First-principles data

compound & space group & system & functional & result & experimental value \\
\hline
Re3Ir & #221 & cell parameters taken from Mn3Ir & PBEsol & elastic stiffness c44 612.0 GPa; Poisson's ratio ν_H in the Hill approximation 0.318; aggregate compressional wave velocity V_P 7.699 km/s; speed of sound (shear waves, polycrystal) 3.978 km/s; elastic Debye temperature θ_D 589.5 K & - \\
Fe4Cd3Ge & P4/mmm & on the lattice of Fe4Al3Ge & PET-OMat-S (machine-learned potential) & elastic stiffness c44 190.2 GPa; Poisson's ratio ν_H in the Hill approximation 0.376 & - \\
KHI2 & R-3m & - & BEEF-vdW & elastic stiffness c44 -0.19 GPa & - \\
CuSc4MnSe8 & #160 & - & PET-OMat-S (machine-learned potential) & elastic stiffness c44 11.88 GPa; Poisson's ratio ν_H in the Hill approximation 0.383; aggregate compressional wave velocity V_P 4.161 km/s; speed of sound (shear waves, polycrystal) 1.810 km/s; elastic Debye temperature θ_D 210.7 K & - \\
Ti4N2O5 & I4cm & - & MACE-MPA-0 (machine-learned potential) & elastic stiffness c44 66.14 GPa; Poisson's ratio ν_H in the Hill approximation 0.294; aggregate compressional wave velocity V_P 8.404 km/s; speed of sound (shear waves, polycrystal) 4.542 km/s; elastic Debye temperature θ_D 701.0 K & - \\
TiGaBr6 & #148 & - & SevenNet-l3i5 (machine-learned potential) & elastic stiffness c44 15.24 GPa; Poisson's ratio ν_H in the Hill approximation 0.230; aggregate compressional wave velocity V_P 2.924 km/s; speed of sound (shear waves, polycrystal) 1.732 km/s; elastic Debye temperature θ_D 187.3 K & - \\
Sc2CoGa & #123 & - & MACE-MPA-0 (machine-learned potential) & elastic stiffness c44 59.35 GPa; Poisson's ratio ν_H in the Hill approximation 0.273; aggregate compressional wave velocity V_P 5.308 km/s; speed of sound (shear waves, polycrystal) 2.969 km/s; elastic Debye temperature θ_D 382.6 K & - \\
Ba2Zn7Ga & #115 & - & PET-OMat-S (machine-learned potential) & elastic stiffness c44 19.77 GPa; Poisson's ratio ν_H in the Hill approximation 0.345; aggregate compressional wave velocity V_P 3.117 km/s; speed of sound (shear waves, polycrystal) 1.517 km/s; elastic Debye temperature θ_D 178.9 K & - \\
NiAuAgIn2 & #156 & - & PET-OMat-S (machine-learned potential) & elastic stiffness c44 31.00 GPa; Poisson's ratio ν_H in the Hill approximation 0.396; aggregate compressional wave velocity V_P 3.319 km/s; speed of sound (shear waves, polycrystal) 1.378 km/s; elastic Debye temperature θ_D 172.2 K & - \\
Ca3PdGa3Ge2 & #189 & - & PET-OMAD-S (machine-learned potential) & elastic stiffness c44 58.96 GPa; Poisson's ratio ν_H in the Hill approximation 0.213; aggregate compressional wave velocity V_P 4.852 km/s; speed of sound (shear waves, polycrystal) 2.929 km/s; elastic Debye temperature θ_D 356.2 K & - \\
titanium (Ti) & #223 & - & r2SCAN & elastic stiffness c44 5.97 GPa; highest spin moment of any atom 0.794 μ_B; Poisson's ratio ν_H in the Hill approximation 0.448; aggregate compressional wave velocity V_P 5.048 km/s; speed of sound (shear waves, polycrystal) 1.556 km/s; elastic Debye temperature θ_D 202.3 K & Ti (P63/mmc): Poisson's ratio 0.34 (>99% pure), longitudinal speed of sound 6071 m/s, transverse speed of sound 3.19 km/s; Ti (α, A3, P63/mmc): Debye temperature 415 K \\
ScAgZnAl & #216 & - & r2SCAN & elastic stiffness c44 61.46 GPa; Poisson's ratio ν_H in the Hill approximation 0.329; aggregate compressional wave velocity V_P 5.001 km/s; speed of sound (shear waves, polycrystal) 2.526 km/s; elastic Debye temperature θ_D 328.6 K & - \\
CaPdBN & #129 & - & SevenNet-l3i5 (machine-learned potential) & elastic stiffness c44 39.34 GPa; Poisson's ratio ν_H in the Hill approximation 0.329; aggregate compressional wave velocity V_P 5.512 km/s; speed of sound (shear waves, polycrystal) 2.782 km/s; elastic Debye temperature θ_D 387.1 K & - \\
MnAuCu & I4mm & - & PET-OMat-S (machine-learned potential) & elastic stiffness c44 71.83 GPa; Poisson's ratio ν_H in the Hill approximation 0.382 & - \\
Ta3NbW2C3 & #156 & ordering with P3m1 symmetry, 12% of pairs unlike & PET-OMAD-S (machine-learned potential) & elastic stiffness c44 82.42 GPa; largest normal-mode wavenumber at the simulation cell's Brillouin-zone center 692.0 cm-1; E_rel (reference: P3m1 ordering, 0% unlike pairs) -8.083 meV/atom; Poisson's ratio ν_H in the Hill approximation 0.312; aggregate compressional wave velocity V_P 5.184 km/s; speed of sound (shear waves, polycrystal) 2.709 km/s & - \\
ScCuOSe & #166 & - & SevenNet-0 (machine-learned potential) & elastic stiffness c44 51.46 GPa; Poisson's ratio ν_H in the Hill approximation 0.343; aggregate compressional wave velocity V_P 5.446 km/s; speed of sound (shear waves, polycrystal) 2.663 km/s; elastic Debye temperature θ_D 359.2 K & - \\
Sn3PtNi12 & #123 & - & MACE-MPA-0 (machine-learned potential) & elastic stiffness c44 104.5 GPa; Poisson's ratio ν_H in the Hill approximation 0.302; aggregate compressional wave velocity V_P 5.276 km/s; speed of sound (shear waves, polycrystal) 2.807 km/s; elastic Debye temperature θ_D 399.9 K & - \\
LuAgPb & #186 & - & PET-OMat-S (machine-learned potential) & elastic stiffness c44 36.39 GPa; Poisson's ratio ν_H in the Hill approximation 0.308; aggregate compressional wave velocity V_P 2.992 km/s; speed of sound (shear waves, polycrystal) 1.574 km/s; elastic Debye temperature θ_D 180.7 K & - \\
V3GaC & #221 & cell parameters taken from Ti3GaC & HSE06 & elastic stiffness c44 98.18 GPa; highest spin moment of any atom 1.567 μ_B; Poisson's ratio ν_H in the Hill approximation 0.169; aggregate compressional wave velocity V_P 7.007 km/s; speed of sound (shear waves, polycrystal) 4.422 km/s; elastic Debye temperature θ_D 600.0 K & - \\
germanium(IV) sulfide (GeS2) & #137 & - & MACE-MPA-0+D3(BJ) (machine-learned potential) & elastic stiffness c44 2.01 GPa; Poisson's ratio ν_H in the Hill approximation 0.272 & - \\
tantalum monosulfide (TaS) & #194 & - & PET-OMat-S (machine-learned potential) & elastic stiffness c44 155.3 GPa; Poisson's ratio ν_H in the Hill approximation 0.270; aggregate compressional wave velocity V_P 5.444 km/s; speed of sound (shear waves, polycrystal) 3.058 km/s; elastic Debye temperature θ_D 407.5 K & - \\
Ag2CuPbSe4 & #82 & - & SevenNet-l3i5 (machine-learned potential) & elastic stiffness c44 11.86 GPa; Poisson's ratio ν_H in the Hill approximation 0.408; aggregate compressional wave velocity V_P 3.040 km/s; speed of sound (shear waves, polycrystal) 1.199 km/s; elastic Debye temperature θ_D 134.6 K & - \\
NiAgAs & #216 & - & r2SCAN & elastic stiffness c44 2.66 GPa; Poisson's ratio ν_H in the Hill approximation 0.471; aggregate compressional wave velocity V_P 3.969 km/s; speed of sound (shear waves, polycrystal) 0.927 km/s; elastic Debye temperature θ_D 124.3 K & - \\
Mo2FeGaN & #123 & cell parameters taken from Cr2FeGaN & PET-OMat-S (machine-learned potential) & elastic stiffness c44 150.2 GPa; Poisson's ratio ν_H in the Hill approximation 0.320; aggregate compressional wave velocity V_P 8.077 km/s; speed of sound (shear waves, polycrystal) 4.159 km/s; elastic Debye temperature θ_D 622.7 K & - \\
Ag6CdGa & #123 & cell parameters taken from Ag6ZnGa & PET-MAD-S 1.6 (machine-learned potential) & elastic stiffness c44 42.74 GPa; Poisson's ratio ν_H in the Hill approximation 0.378; aggregate compressional wave velocity V_P 3.545 km/s; speed of sound (shear waves, polycrystal) 1.571 km/s; elastic Debye temperature θ_D 206.2 K & - \\
MgSc2Pb2 & #127 & - & SevenNet-l3i5 (machine-learned potential) & elastic stiffness c44 26.58 GPa; Poisson's ratio ν_H in the Hill approximation 0.335; aggregate compressional wave velocity V_P 3.430 km/s; speed of sound (shear waves, polycrystal) 1.708 km/s; elastic Debye temperature θ_D 194.5 K & - \\
Mn6IrCo & P4/mmm & - & MACE-MPA-0 (machine-learned potential) & elastic stiffness c44 154.2 GPa; Poisson's ratio ν_H in the Hill approximation 0.166; aggregate compressional wave velocity V_P 4.999 km/s; speed of sound (shear waves, polycrystal) 3.164 km/s; elastic Debye temperature θ_D 457.1 K & - \\
CsHgScF6 & P312 & - & PET-MAD-S 1.6 (machine-learned potential) & elastic stiffness c44 10.19 GPa; Poisson's ratio ν_H in the Hill approximation 0.378; aggregate compressional wave velocity V_P 2.924 km/s; speed of sound (shear waves, polycrystal) 1.293 km/s; elastic Debye temperature θ_D 157.4 K & - \\
DyZnAl & P-62m & - & SevenNet-l3i5 (machine-learned potential) & elastic stiffness c44 30.86 GPa; Poisson's ratio ν_H in the Hill approximation 0.355; aggregate compressional wave velocity V_P 3.804 km/s; speed of sound (shear waves, polycrystal) 1.805 km/s; elastic Debye temperature θ_D 221.6 K & - \\
Co2TiSi2 & #139 & - & PET-OMat-S (machine-learned potential) & elastic stiffness c44 70.11 GPa; Poisson's ratio ν_H in the Hill approximation 0.312; aggregate compressional wave velocity V_P 6.907 km/s; speed of sound (shear waves, polycrystal) 3.607 km/s; elastic Debye temperature θ_D 512.9 K & - \\
Sc3Ni2Hg & #123 & - & PET-OMat-S (machine-learned potential) & elastic stiffness c44 46.24 GPa; Poisson's ratio ν_H in the Hill approximation 0.303; aggregate compressional wave velocity V_P 4.618 km/s; speed of sound (shear waves, polycrystal) 2.457 km/s; elastic Debye temperature θ_D 312.7 K & - \\
WTa5Al2 & #115 & - & MACE-MPA-0 (machine-learned potential) & elastic stiffness c44 84.30 GPa; Poisson's ratio ν_H in the Hill approximation 0.287; aggregate compressional wave velocity V_P 4.837 km/s; speed of sound (shear waves, polycrystal) 2.643 km/s; elastic Debye temperature θ_D 341.4 K & - \\